PBEsol predicts that Si replacing Al ($\mathrm{Si_{Al}}$) in Rh$_2$NiAl (P4/mmm) (1 in 8) has a cell length a of 4.073 angstrom, a unit-cell edge length c of 3.017 angstrom, an average nearest-neighbor distance at the 8-coordinate dopant site of 2.482 angstrom and a change in average atomic volume of -0.356 %.
WC predicts that a neutral missing Te atom ($\mathrm{v_{Te}}$) in Ti$_3$Te (Pm$\bar{3}$n) (32-atom cell, Ti-rich) (remark: doubtful: it includes the strain energy of another functional's geometry) has an E$_{form}$ of 3.11 eV.
HSE06 predicts that SrAu$_2$SnS$_4$ (I222) has a calculated band gap E$_g$ of 1.42 eV.
r2SCAN predicts that a (110) slab of YbAu$_2$ (I4/mmm) (5.2 Å film) (remark: doubtful) has a mean density of states in a window of roughly ±0.2 eV centred on E$_F$ of 3.123 states/eV per atom.
PBEsol predicts that a (001) slab of ScPtAg (P4/nmm) (8.7 Å film) has a work function Φ of 4.73 eV.
PBEsol predicts that Cd$_4$HgSeTe$_4$ (Imm2) has a formation energy of -0.35 eV per atom.
HSE06 predicts that ZrTiGe (I4/mmm) has a calculated band gap E$_g$ of 0.00 eV.
r2SCAN gives a (10$\bar{1}$0) slab of CoNiGe (P$\bar{6}$2m) (11.4 Å film) a magnetization M of 0.47 Bohr magnetons per atom.
SevenNet-0 (machine-learned potential) gives Pb$_4$CdS$_3$Se$_2$ (R3m) a G$_H$ of 17.44 GPa, an aggregate Young's modulus Y (VRH) of 46.92 GPa, an elastic constant C$_{11}$ of 67.97 GPa, an elastic constant C$_{12}$ of 42.72 GPa, an elastic constant C$_{13}$ of 40.39 GPa and an elastic constant C$_{33}$ of 71.87 GPa.
HSE06 predicts that neutral interstitial La ($\mathrm{La_{i}}$) in La$_2$ZnO$_2$ (I4/mmm) (25-atom cell, from the pure elements) (remark: doubtful: it includes the strain energy of another functional's geometry) has an E$_{form}$ of 2.95 eV.
r2SCAN predicts that a (001) slab of Zr$_2$BN (Cmcm) (8.0 Å film) has a work function Φ of 3.17 eV.
HSE06+D3 gives an ultrathin sheet of In$_2$Po$_5$ (C2/m) (1 layer) a calculated band gap E$_g$ of 1.49 eV.
r2SCAN gives Sn substituting for In in Np2Pd2In (P4/mbm) (1 in 6) (remark: not the ground state; doubtful: the cells may be in different spin or electronic states, so their differences needn't come from the stated change) a mean density of states in a window of roughly ±0.4 eV centred on E$_F$ of 0.867 states/eV per atom, a spin polarisation in the vicinity of the Fermi level of 40.15 % and a net μ$_{spin}$ per cell of 47.09 μ_B.
HSE12s gives a thin (110)-oriented layer of Zr$_2$NbAg (about 7 Å thick) a calculated band gap E$_g$ of 0.00 eV.
GAM gives a (010) slab of Pb$_3$S$_2$Se (C2/c) (19.0 Å film) (remark: doubtful: it includes the strain energy of another functional's geometry) a surface energy per unit area of 0.27 J m-2.
HSE06 predicts that a (100) slab of Pt$_8$In (I4/mmm) (8.4 Å film) (remark: doubtful: it includes the strain energy of another functional's geometry) has a surface energy per unit area of 2.07 J m-2.
r2SCAN gives Hg substituting for Ga in In3GaTe4 (Cmmm) (1 in 4) a cell length a of 8.707 angstrom, a lattice constant b of 12.33 angstrom, a unit-cell edge length c of 4.363 angstrom, an average nearest-neighbor distance at the 6-coordinate dopant site of 3.121 angstrom and a change in average atomic volume of 0.480 %.
HSE06 predicts that Sr substituting for Ca in CaNi2P2O8 (R-3) (1 in 4) (remark: doubtful: it includes the strain energy of another functional's geometry) has a ΔE$_{sub}$ of -0.69 eV.
HSE06+D3 predicts that an ultrathin sheet of VPt$_3$S$_4$Se$_4$ (Pm) (2 layers) has a cleavage energy of 0.36 J m-2.
HSE06 predicts that In replacing Ga ($\mathrm{In_{Ga}}$) in Ir$_2$ZnGa (Fm$\bar{3}$m) (1 in 8) has a mean density of states in a window of roughly ±0.4 eV centred on E$_F$ of 0.219 states/eV per atom.
HSE06 predicts that a (010) slab of Fe$_3$Si$_4$ (C2/m) (9.0 Å film) has a magnetization M of 1.01 Bohr magnetons per atom.
r²SCAN+rVV10 gives a (110) slab of Zr$_3$ZnN (Cmcm) (6.4 Å film) a surface energy per unit area of 2.33 J m-2.
HSE06 predicts that GeSi8C (R3m) has a mean density of states in a window of roughly ±0.2 eV centred on E$_F$ of 0.025 states/eV per atom.
r2SCAN predicts that Ga replacing Ge ($\mathrm{Ga_{Ge}}$) in Ni$_5$Al$_2$Ge (C2/m) (1 in 4) has a cell length a of 5.261 angstrom, a lattice constant b of 5.261 angstrom, a unit-cell edge length c of 7.110 angstrom, an average nearest-neighbor distance at the 12-coordinate dopant site of 2.548 angstrom and a change in average atomic volume of -0.020 %.
PBEsol predicts that a thin (11$\bar{2}$0)-oriented layer of Mg$_4$Pt$_2$GaGe (about 11 Å thick (on the ordered crystal's own axes), with Ag for the outermost Mg) has a work function Φ of 4.74 eV.
PBEsol predicts that InGaAs$_2$ (Cmmm) has a K$_0$ of 54 GPa.
PBEsol+D3 predicts that a thin (010)-oriented layer of MgCd$_4$Se$_5$ (about 9 Å thick ({110} on the underlying cubic axes), with Te for the outermost Se) has an electron affinity χ of 3.88 eV.
SCAN+rVV10 predicts that the (10-10) surface of ScPd6Sn2 (P-62m) (19.4 Å film) (remark: doubtful: it includes the strain energy of another functional's geometry) has a surface energy per unit area of 1.44 J m-2.
HSE06 predicts that Hf replacing Zr ($\mathrm{Hf_{Zr}}$) in MgZrAuAg (F$\bar{4}$3m) (1 in 8) (remark: doubtful: it includes the strain energy of another functional's geometry) has a ΔE$_{sub}$ of 0.25 eV.
PBEsol+D3(BJ) gives an ultrathin sheet of InGa$_3$Se$_3$S (Pm) (2 layers) (remark: doubtful) an electron affinity χ of 4.29 eV.
PBEsol predicts that a (100) slab of FeIrB (Fdd2) (8.4 Å film) has a work function Φ of 4.97 eV.
HSE06 predicts that a (110) slab of Zr$_2$AuAg (P4mm) (7.4 Å film) has a work function Φ of 4.17 eV.